First-principles data

Compound & Case & Theory & Remark & C_Q (e²qQ/h) of ⁷¹Ga [MHz] \\
\hline
a-InGaZnO$_{4}$ at a low density of 5.24 g/cm³ & Ga atom (bonded to 4 O at 1.81 to 1.88 Å), non-defective cell, melt-quench realization 8 & r2SCAN with semicore states & such values missed their lab check; a learned potential made the glass & 17.7 \\